First-principles data

crystal; symmetry; system; theory; remark; planar fault energy [mJ/m²]
Si; Fd-3m; (111) coherent twin boundary, n-type, carrier concentration 10×10²⁰ cm⁻³; LDA on r2SCAN geometries; not checked against measurements; 20.5
InAs; F-43m; coherent twin boundary on (111), a rotation twin, with 10×10²⁰ free holes per cm³; LDA on r2SCAN geometries; not checked against measurements; 17.4
ZnTe; F-43m; (110) APB with an in-plane rigid-body translation, after in-plane rigid-body translation from the ideal configuration; PBEsol on r2SCAN geometries; not checked against measurements; 372
BN; F-43m; coherent twin boundary on (111), a rotation twin, under 2% tensile biaxial strain in the plane; PBEsol on r2SCAN geometries; not checked against measurements; 105
SiC; P6_3mc; SSSF (3,1) on (0001), 4H stacking, Zhdanov indices ordered towards the Si face, biaxial ε_∥ = −2%, negative for compression; r2SCAN; not checked against measurements; 16.0
ZnO; P63mc; I2 stacking fault on (0001), under 3% compressive strain along the plane's normal, counting the work against that constant stress; LDA on r2SCAN geometries; not checked against measurements; 64.2
AlAs; F-43m; antiphase boundary on (110), after sliding sideways from the ideal structure, with 2×10²⁰ free holes per cm³; r2SCAN; not checked against measurements; 934
InP; F-43m; intrinsic-type stacking fault on the (111) plane, free-hole density of 2×10²⁰ /cm³; LDA on r2SCAN geometries; not checked against measurements; 22.9
AlN; P6_3mc; IDB*-type inversion domain boundary on the (10-10) plane, free-hole density of 2×10²⁰ /cm³; LDA on r2SCAN geometries; not checked against measurements; 262
Pd; Fm-3m; intrinsic-type stacking fault on the (111) plane; PBEsol on r2SCAN geometries; -; 167
AlP; F-43m; shifted antiphase boundary on (110), after sliding sideways from the ideal structure; LDA on r2SCAN geometries; not checked against measurements; 683
GaP; F-43m; intrinsic-type stacking fault on the (111) plane, 3% tensile strain normal to the plane, including the work done against the constant normal stress; PBEsol on r2SCAN geometries; not checked against measurements; 25.9
CdS; P6_3mc; IDB*-type inversion domain boundary on the (10-10) plane, 3% out-of-plane compression, with work against the resulting constant stress counted in the energy; PBEsol on r2SCAN geometries; not checked against measurements; 131
BeO; P6_3mc; growth-type intrinsic stacking fault (I1) on (0001), 3% tensile strain normal to the plane, including the work done against the constant normal stress; LDA on r2SCAN geometries; not checked against measurements; 26.4
GaSb; F-43m; shifted antiphase boundary on (110), after sliding sideways from the ideal structure; r2SCAN; not checked against measurements; 551
Al; Fm-3m; (111) coherent twin boundary, 2% in-plane biaxial tension (strain); r2SCAN; not checked against measurements; 69.8